First-principles data

At the rev-vdW-DF2 level, a parallel bilayer of WGe₂N₄ sliding from AbBcBbA BcCaCcB to AbBcBbA CaAbAaC stacking (sites labeled bottom to top, uppercase for anions and lowercase for cations) (remark: not checked against measurements) shows a γ_DW (shear, Frenkel-Kontorova) of 1.553 eV/nm, a tensile DW energy (FK model) of 2.635 eV/nm and a tensile soliton width (Frenkel-Kontorova model) of 10.95 nm.